DFT results

Crystal	Method	Remark	Thermochemical threshold energy at 0 K [eV]
the gas-phase ion-pair formation e⁻ + SiH2ClI → SiH2I⁺ + Cl⁻ + e⁻	PBE0-D3(BJ)//ωB97X-D3(BJ)	not checked against measurements	8.70